r2SCAN gives the (0001) surface of Co₂CuSn₄ intermetallic in R3̄m (8.7 Å film) a mean distance to the nearest neighbour of 2.549 Å, a distance between the film's outermost nuclei of 6.873 Å and a shortest distance between two atoms of 2.492 Å.
r2SCAN gives the (100) surface of yttrium nickel germanide YNiGe₃ in Cmmm (8.1 Å film) a mean distance to the nearest neighbour of 2.464 Å, a distance between the film's outermost nuclei of 6.393 Å and a shortest distance between two atoms of 2.259 Å.
HSE06 gives a Cd2 Mg2 Se3 Te1(112̄0) slab in R3m (8.7 Å film) a mean distance to the nearest neighbour of 2.584 Å, a distance between the film's outermost nuclei of 7.579 Å and a shortest distance between two atoms of 2.515 Å.
PBEsol predicts that the (110) surface of Cr3Rh7 in C2/m (14.4 Å film) (remark: not the ground state) has a mean distance to the nearest neighbour of 2.552 Å, a distance between the film's outermost nuclei of 13.41 Å and a shortest distance between two atoms of 2.479 Å.
r²SCAN+D3(BJ) gives a sheet of TaSn2S4Se2 in C2/m (2 layers) a mean distance to the nearest neighbour of 2.535 Å, a height between the outermost atoms of 9.136 Å and a mean spacing of the layers of 5.992 Å.
PBEsol predicts that a (001) surface slab of magnesium zirconium nitride MgZrN₂ (about 11 Å thick ({11-20} on the underlying hexagonal axes), with Cu for the outermost Mg) has a mean distance to the nearest neighbour of 2.021 Å, a height between the outermost atoms of 9.364 Å and a distance from a replaced site to the nearest atom of the rest of the film of 1.949 Å.
r2SCAN predicts that the (001) surface of SrLaCo in Cmcm (5.9 Å film) has a mean distance to the nearest neighbour of 2.665 Å, a distance between the film's outermost nuclei of 7.057 Å and a shortest distance between two atoms of 2.292 Å.
r2SCAN predicts that the (111) surface of VW in Fd-3m (14.1 Å film) has a mean distance to the nearest neighbour of 2.548 Å, a distance between the film's outermost nuclei of 12.77 Å and a shortest distance between two atoms of 2.383 Å.
r2SCAN predicts that the (010) surface of lanthanum palladium germanide La₃PdGe₃ in Imm2 (10.8 Å film) has a mean distance to the nearest neighbour of 2.791 Å, a distance between the film's outermost nuclei of 8.844 Å and a shortest distance between two atoms of 2.419 Å.
HSE06+D3 gives a sheet of Y2GeCl2 in P-3m1 (1 layer) a mean distance to the nearest neighbour of 2.823 Å, a height between the outermost atoms of 6.340 Å and a lattice constant a of 4.062 Å.
HSE06 predicts that the (11-20) surface of BaSrSbI in R3m (7.3 Å film) has a mean distance to the nearest neighbour of 3.276 Å, a distance between the film's outermost nuclei of 5.054 Å and a shortest distance between two atoms of 3.157 Å.
r2SCAN predicts that the (100) surface of Au₂PdSn intermetallic in I4̄m2 (4.1 Å film) has a mean distance to the nearest neighbour of 2.762 Å, a distance between the film's outermost nuclei of 2.104 Å and a shortest distance between two atoms of 2.721 Å.
r2SCAN gives a B2 Ir1 La2 N2 Rh1(001) slab in P4̄m2 (7.5 Å film) a mean distance to the nearest neighbour of 1.969 Å, a distance between the film's outermost nuclei of 5.093 Å and a shortest distance between two atoms of 1.453 Å.
HSE06 gives a Ba1 Cu1 F1 Se1(100) slab in P4/nmm (6.2 Å film) a mean distance to the nearest neighbour of 2.463 Å, a distance between the film's outermost nuclei of 4.522 Å and a shortest distance between two atoms of 2.360 Å.
r2SCAN gives the (100) surface of Ba2Au in I4/mcm (7.8 Å film) a mean distance to the nearest neighbour of 3.210 Å, a distance between the film's outermost nuclei of 6.929 Å and a shortest distance between two atoms of 3.191 Å.
r2SCAN predicts that the (100) surface of Ru₃Ir intermetallic in Pmmn (6.4 Å film) has a mean distance to the nearest neighbour of 2.597 Å, a distance between the film's outermost nuclei of 4.199 Å and a shortest distance between two atoms of 2.588 Å.
r2SCAN predicts that an As3 Cu1 Ge2(010) slab in Cc (11.9 Å film) has a mean distance to the nearest neighbour of 2.361 Å, a distance between the film's outermost nuclei of 10.21 Å and a shortest distance between two atoms of 2.317 Å.
PBEsol gives the (101) surface of Au₅Sn₄ intermetallic in I4/m (11.3 Å film) a mean distance to the nearest neighbour of 2.757 Å, a distance between the film's outermost nuclei of 9.582 Å and a shortest distance between two atoms of 2.713 Å.
r2SCAN gives the (101) surface of Y₅PtAu₄ intermetallic in P4/mmm (6.9 Å film) a mean distance to the nearest neighbour of 2.889 Å, a distance between the film's outermost nuclei of 5.820 Å and a shortest distance between two atoms of 2.738 Å.
r2SCAN gives the (110) surface of Mg₂FeGa₃ intermetallic in Cmcm (9.0 Å film) a mean distance to the nearest neighbour of 2.627 Å, a distance between the film's outermost nuclei of 8.012 Å and a shortest distance between two atoms of 2.469 Å.
r2SCAN gives the (100) surface of titanium tungsten boride Ti₂WB₂ in P4/mbm (6.0 Å film) a mean distance to the nearest neighbour of 2.072 Å, a distance between the film's outermost nuclei of 4.895 Å and a shortest distance between two atoms of 1.739 Å.
r2SCAN predicts that the (10-11) surface of Pt2PdGe4 in R-3m (10.2 Å film) has a mean distance to the nearest neighbour of 2.506 Å, a distance between the film's outermost nuclei of 8.611 Å and a shortest distance between two atoms of 2.461 Å.
r2SCAN predicts that a Pd1 Pt1 Se2 Te2(010) slab in Pc (6.5 Å film) has a mean distance to the nearest neighbour of 2.575 Å, a distance between the film's outermost nuclei of 5.124 Å and a shortest distance between two atoms of 2.533 Å.
PBEsol gives a (110) surface slab of MgSc₂Ir intermetallic (about 9 Å thick (on the ordered crystal's own axes), with Ru for the outermost Ir) a mean distance to the nearest neighbour of 2.740 Å, a height between the outermost atoms of 6.912 Å and a distance from a replaced site to the nearest atom of the rest of the film of 2.577 Å.